First-principles data

HSE06 on r²SCAN geometries run on a-In–Ga–Zn–O with cation ratio In:Ga:Zn = 3:1:1, O atom (bonded to 3 In and 1 Zn; 2.66 Å from the defect) at interstitial H (charge -1; as a hydroxyl; nearest metals In at 2.4 Å, In at 2.5 Å, In at 2.9 Å, Ga at 2.9 Å and Ga at 3.3 Å) (remark: such values missed their lab check; a learned potential made the glass; metals trap two of the electrons, and in HSE06 such forms are almost never as stable as charge +1) finished: quadrupole coupling C_Q of ¹⁷O = 3.51 MHz
LAK on r²SCAN geometries run on a-InGaZnO4 (cooling rate 270 K/ps), O atom (bonded to 2 In and 2 Zn; to 2 In and 1 Zn without the defect; 3.38 Å from the defect) at an O vacancy (charge +2; the missing O was bonded to 1 In, 1 Ga and 2 Zn; nearest metals Ga at 2.2 Å, In at 2.4 Å, Zn at 2.7 Å, Zn at 2.9 Å and Ga at 3.3 Å) (remark: such values missed their lab check; a learned potential made the glass) finished: quadrupole coupling C_Q of ¹⁷O = 3.02 MHz
LAK on r²SCAN geometries run on amorphous In-Ga-Zn oxide (In:Ga:Zn = 1:3:6), O atom (bonded to 1 Ga and 2 Zn at 1.88 to 1.96 Å), defect-free, quenched sample 3 (remark: such values missed their lab check; a learned potential made the glass) finished: quadrupole coupling C_Q of ¹⁷O = 2.10 MHz
r²SCAN with semicore states run on a-In–Ga–Zn–O with cation ratio In:Ga:Zn = 2:1:2, O atom (bonded to 1 Ga and 2 Zn at 1.84 to 1.92 Å), defect-free quenched configuration #4 (remark: such values missed their lab check; a learned potential made the glass) finished: quadrupole coupling C_Q of ¹⁷O = 5.17 MHz
HSE06 on r²SCAN geometries run on amorphous In2O3, O atom (bonded to 4 In at 2.05 to 2.42 Å), defect-free, quenched sample 1 (remark: such values missed their lab check; a learned potential made the glass) finished: quadrupole coupling C_Q of ¹⁷O = 1.69 MHz
HSE06 on r²SCAN geometries run on amorphous In-Ga-Zn oxide (In:Ga:Zn = 1:1:2), O atom (bonded to 3 In and 1 Ga at 1.88 to 2.36 Å), defect-free, quenched sample 2 (remark: such values missed their lab check; a learned potential made the glass) finished: quadrupole coupling C_Q of ¹⁷O = 1.71 MHz
HSE06 on r²SCAN geometries run on amorphous In-Zn oxide (In:Zn = 1:3), O atom (neighbours Zn at 1.95 Å (which has 4 O), Zn at 2.07 Å (4 O), Zn at 2.08 Å (4 O), In at 2.11 Å (5 O); 2.44 Å from the defect) at an O vacancy (charge 0; the missing O was bonded to 3 In and 1 Zn; nearest metals In at 2.0 Å, In at 2.0 Å, In at 2.7 Å, Zn at 2.7 Å and Zn at 2.9 Å) (remark: such values missed their lab check; a learned potential made the glass; it may ionize in a larger cell) finished: quadrupole coupling C_Q of ¹⁷O = 2.15 MHz, field-gradient asymmetry η = 0.25
r2SCAN run on amorphous In-Zn oxide (In:Zn = 5:1), O atom (bonded to 2 In and 1 Zn; 3.03 Å from the defect) at an O vacancy holding one H (charge +1; as H on metal; the missing O was bonded to 4 In and 1 Zn; nearest metals Zn at 1.9 Å, In at 2.4 Å, In at 2.6 Å, In at 2.8 Å and In at 2.8 Å) (remark: such values missed their lab check; a learned potential made the glass) finished: quadrupole coupling C_Q of ¹⁷O = 5.03 MHz, field-gradient asymmetry η = 0.49